Simulation summary

CuMgClBr₃ (space group Cm), two-dimensional structure, 2 layers; PBE+D3(BJ); density of states within about 0.2 eV of the Fermi level 0.387 states/eV per atom; spin polarisation near the Fermi level -51.75 %; largest spin moment on one atom 0.414 μB